compound; space group; case; theory; electron affinity [eV]
(112̄0) wurtzite BP surface; P6₃mc, hexagonal; thickness t = 6.3 Å; r²SCAN; 4.28